First-principles data

HSE06 on r2SCAN geometries (VASP) gives Mg_Ga at the (110) APB in cubic GaSb (space group F-43m, No. 216) (-1 charge state, referenced to the corresponding site in the bulk) (remark: not checked against measurements) a site energy at 1.0 Å from the fault center with 1 Ga and 3 Sb neighbors of 0.463 eV and a site energy at 3.3 Å from the fault center with 4 Sb neighbors of -0.032 eV.
r2SCAN on r2SCAN+rVV10 geometries predicts that the reaction P-O + H2O → P-OH + H-O of one molecule with one P-O bond in borophosphosilicate glass (BPSG) with 3 B and 2 P atoms per 14 Si atoms (Si28B6P4O75 cell) (lowest value found among bonds of this type) (remark: the same calculation in r2SCAN+rVV10 missed its lab check on reaction energies; the glass is a bond-switching model) has an energy change on reaction, starting from the free gas and the gas-free glass (negative when favoured) of -0.59 eV.
HISS predicts that N_O in low-density a-InGaZnO4 (4.75 g/cm³) (remark: a learned potential made the glass; not checked against measurements, and a related check on crystals missed) has a standard deviation over sites of the reaction energy for filling the O vacancy from ½N2 (charge 0 when empty, -1 when filled, Fermi level at the CBM) of 0.64 eV.
Measurements on Si (Fd-3m) find a defect level below the conduction band of 0.16 eV (for H, donor, isolated interstitial hydrogen). DD-r2SCAN predicts that interstitial H (H_i) in Si (net spin moment: 0 μB for charge +1, 1 μB for charge 0) (remark: one charge is never the lowest (negative U)) has an ε(1+/0) − E_v of 0.87 eV and an E_c − ε(1+/0) of 0.27 eV.
ωB97M-V/C-PCM//B3LYP-D4 gives the H3PO4-mediated splitting of the Zr–O bond in the Zr(OH)3-OSi(OH)3 cluster model of zirconium silicate in aqueous media (3 extra explicit H2O, [etchant] = 1 M, incoming ligand coordinates to the metal first) (remark: this method missed its lab check; includes the metal's uptake of water; the metal may hold too few waters; forms with a further bridge, which can be much lower, were left out) a relative Gibbs energy of the pre-reactive complex (25 °C, separated reactants as zero) of -82.9 kJ mol⁻¹, a Gibbs energy of activation Δ‡G for TS1 measured from the isolated reactants (formation of the Zr-O bond, 25 °C) of -26.5 kJ mol⁻¹, a Gibbs free energy of the first intermediate (bond intact, new non-water ligand on the metal) relative to the separated reactants at 25 °C of -93.9 kJ mol⁻¹, a relative free energy of the bond-intact second intermediate bearing a new non-aqua ligand on the metal (25 °C, sum of isolated reactants set to zero) of -59.4 kJ mol⁻¹, a relative Gibbs energy of TS3 (Zr-O scission, 25 °C, separated reactants = 0) of -53.6 kJ mol⁻¹ and a product-complex free energy at 25 °C, referenced to the free reactants of -62.1 kJ mol⁻¹.
harmonic transition-state theory on optB88-vdW//rev-vdW-DF2 gives the reaction SiClI3* → SiI3* + Cl* on Si-terminated PtSi(011) (axes b < a < c) (remark: the same calculation in rev-vdW-DF2 missed its lab check on barriers; a pose with a barely broken bond is lower; the path may rise further; it probably has a faster way to split; only an estimate, as no saddle converged) a base-10 logarithm of the forward reaction rate constant in s⁻¹ at 200 °C of 12.2, a base-10 logarithm of the forward reaction rate constant in s⁻¹ at 300 °C of 12.3, a base-10 logarithm of the forward reaction rate constant in s⁻¹ at 400 °C of 12.4 and a base-10 logarithm of the per-site reverse rate constant in s⁻¹ at 300 °C and unit coverages of -1.2.
ωB97M-V//ωB97X-D3(BJ) gives gaseous GaMe2(NHtBu) (name: (tert-butylamido)dimethylgallium) (remark: the ion is at best metastable) a Ga 4p AO contribution to the excess-electron MO (optimized anion) of 42 %, a Ga 4s AO contribution to the excess-electron MO (optimized anion) of 16 %, a N 2p AO contribution to the excess-electron MO (optimized anion) of 8 %, a C 2p AO contribution to the excess-electron MO (optimized anion) of 7 %, a H 1s AO contribution to the excess-electron MO (optimized anion) of 7 % and a C 2s AO contribution to the excess-electron MO (optimized anion) of 4 %.
r2SCAN+rVV10 on rescaled rev-vdW-DF2 geometries predicts that a single P-for-Ta substitution 0.9 Å deep in the N-terminated ε-TaN(10-11) slab (P does not stay on-site when relaxed) (remark: the same calculation in rev-vdW-DF2 missed its lab check on pure metals; metastable, as a structure with a displaced host atom lies lower) has a ΔE_sub (P from PH3(g) − 3/2 H2(g), Ta to Ta(s)) of 2.25 eV and a segregation energy relative to the equivalent site 3.3 Å below the surface (negative if this site is favored) of -1.97 eV.
LDA predicts that polar orthorhombic (Pca21) ZrO2 with V on 12.5% of the cation sites and compensating vacancies on 3.12% of the cation sites (stress-free, one quasi-random Zr27V4O64 cell) (remark: not checked against measurements) has a lattice parameter a of 5.239 Å, a b-axis lattice constant of 4.973 Å and a lattice parameter c of 5.029 Å.
PBEsol predicts that the band of the antisymmetric N-H stretch of weakly hydrogen-bonded NH2 bonded to Si (2 modes per cell) at the reacting site after the step N-H* + Si(nPr)Cl3 → N-Si(nPr)Cl2* + HCl on β-Si3N4(0001) surface terminated with 6.0 NH2 and 6.0 NH per nm² (supercell cross-section 1.5 nm²) (remark: not checked against measurements; the product may have lower forms; rough, from few k-points) has an infrared intensity per cell, sum of the two in-plane polarizations of 410 km/mol.
r2SCAN+rVV10 predicts that PH3 adsorbed on α-quartz SiO2(0001) with 9.7 geminal silanols per nm² (coverage 0.70 per nm², intact) has an adsorbate charge state from Bader charge analysis (net charge, electron gain negative) of 0.03 e and a vacuum level shift upon adsorption of -0.17 eV.
PBEsol gives the band of the O-H stretch of hydrogen-bonded OH bonded to two Hf (one mode per cell) at the reacting site after the step O-H* + SiMe3(NMe2) → O-SiMe3* + HNMe2 on hydroxylated monoclinic HfO2(-111), with 2.3 terminal OH and 2.3 bridging OH per nm² (1.3 nm² cell) (remark: the product may have lower forms) an average bond length for the stretching mode of 1.020 Å.
harmonic transition-state theory on optB88-vdW//rev-vdW-DF2 predicts that CH3O(ads) → HCHO(ads) + H(ads) on Si-terminated tetragonal WSi2(112) (remark: the same calculation in rev-vdW-DF2 missed its lab check on barriers) has a base-10 logarithm of the forward reaction rate constant in s⁻¹ at 200 °C of -4.7, a base-10 logarithm of the forward reaction rate constant in s⁻¹ at 300 °C of -1.7, a base-10 logarithm of the forward reaction rate constant in s⁻¹ at 400 °C of 0.4 and a base-10 logarithm of the per-site reverse rate constant in s⁻¹ at 300 °C and unit coverages of 1.1.
transition-state theory on PBEsol with r2SCAN+rVV10's prefactor gives a single Ir adatom at an A step (with a square microfacet), with Ti in every second site of its edge, of Ir(111) (remark: the same calculation in r2SCAN+rVV10 missed its lab check on barriers; the added element's arrangement is assumed) a hopping rate per path for step descent at 25 °C of 0.0019 s⁻¹, a hopping rate per path for step descent at 100 °C of 2.1 s⁻¹, a hopping rate per path for step descent at 250 °C of 6100 s⁻¹ and a hopping rate per path for step descent at 400 °C of 510000 s⁻¹.
PBE0-D3(BJ)/SMD//B3LYP-D4 predicts that the aqueous cleavage of the Si-N bond of SiF2-NH in the ring SiF2NH(SiH2NH)2 (a cluster model of silicon nitride) by F⁻ (microsolvated by 3 extra waters, 1 mol/L etchant, associative route) (remark: this method missed its lab check; the change with temperature is unreliable; ωB97M-V's Si-N barriers are far below those from measured etch rates) has a log10 of the pseudo-first-order Eyring rate constant per bond in s⁻¹ at 80 °C and 1 mol/L etchant of -0.3.
rev-vdW-DF2 on r2SCAN+rVV10 geometries gives the reaction Si-CH3 + H2 → Si-H + CH4 of one molecule with one Si-CH3 bond in porous methylated silica glass (SiCOH) containing two CH3 groups per three Si (modeled by Si27C18O45H54) (bond with the minimum transition-state energy among those sampled) (remark: barely checked against measurements; the glass is a bond-switching model; probably about 0.2 eV too low, to judge by coupled cluster on molecules) a transition-state energy above the molecule's lowest state beside the bond of 2.95 eV.
HSE06 gives an O vacancy (charge +1; the missing O was bonded to 1 Ga and 2 Zn; nearest metals Ga at 1.8 Å, Zn at 1.8 Å, Zn at 1.8 Å, Zn at 3.1 Å and Zn at 3.4 Å) in amorphous gallium-zinc oxide (1:5 Ga:Zn) (remark: not checked against measurements; a learned potential made the glass) an energy relative to the average of the states with one more and one fewer electron (positive means this form is never stable) of 0.90 eV.
transition-state theory on r2SCAN+rVV10 gives (cyclopentadienyl)tris(dimethylamido)hafnium adsorbed on a full inhibitor layer of butanethiol (bound by BuSH → C4H9S* + ½ H2; 5.7 per nm²) on clean Ru(0001) surface (simulation cell cross-section 1.57 nm²) (remark: not checked against measurements; with estimated vibrations) a log10 of the molecular desorption rate constant in s⁻¹ at 150 °C of 12.1.
r2SCAN + Boltzmann transport with a constant mean free path predicts that trigonal CaAl2Si2 (space group P-3m1, No. 164) (geometry optimized at the r²SCAN level) (remark: this method missed its lab check; a component's sign depends on the scattering that is assumed; may not be converged; the bands' parts of the mean Hall coefficient nearly cancel, so unequal scattering could change even its sign; so anisotropic that a polycrystal's value can lie far from the mean) has an ordinary R_H (B ∥ a, B → 0, 295 K) of -1.23 ×10⁻¹⁰ m³/C, an ordinary weak-field Hall coefficient at 295 K with the field along the c axis (negative for electron-like carriers) of -32.2 ×10⁻¹⁰ m³/C and an ordinary Hall effect (OHE) coefficient averaged over orientations at 295 K (weak field, negative for electrons) of -11.6 ×10⁻¹⁰ m³/C.
r2SCAN+rVV10//rev-vdW-DF2 gives MeCpH adsorbed on Pt(111) (MeCpH: 1-methylcyclopentadiene) (remark: the same calculation in rev-vdW-DF2 missed its lab check on binding energies) a ΔG of adsorption at 200 °C and a pressure of 10 Pa, harmonic adsorbate model of -1.41 eV, a ΔG of adsorption at 300 °C and a pressure of 10 Pa, harmonic adsorbate model of -1.11 eV and a ΔG of adsorption at 400 °C and a pressure of 10 Pa, harmonic adsorbate model of -0.80 eV.
HSE06 gives interstitial H in rutile MgF2 (space group P42/mnm) a shortest H–F separation, defect charge +1 of 1.11 Å and a shortest H–Mg separation, defect charge -1 of 1.98 Å.
r2SCAN on HSE06 geometries gives an O-site vacancy (V_O) in hafnon (HfSiO4) (charge -3, spin 1/2, about Cs symmetry, nucleus: O with 1 Si at 1.78 Å and 2 Hf at 2.05 to 2.17 Å, 3.79 Å from the atom with the most spin, mean of 2 alike) (remark: the state is in doubt; in a test radical the isotropic part was over 25% off the all-electron value) a Fermi contact hyperfine coupling a_iso of ¹⁷O of -23.3 MHz and a ¹⁷O dipolar hyperfine coupling T (A∥ = a_iso + 2T) of -1.73 MHz.
PBE0-D3(BJ)//ωB97X-D3(BJ) gives the polar dissociation of an isolated V(OH)4 molecule to V(OH)3⁺ and OH⁻ by electron impact (remark: not checked against measurements) a reaction threshold energy from thermochemistry at 0 K of 9.84 eV.
r2SCAN+rVV10//rev-vdW-DF2 predicts that the reaction Cu(CF3C(O)CC(CF3)O)(hfac)* → Cu(hfac)* + CF3C(O)CC(CF3)O* on Cu(111) (hfac: hexafluoroacetylacetonate) (remark: this method puts whole depositions too far uphill) has a reaction energy relative to isolated adsorbed species, without coadsorbate interactions of 0.14 eV.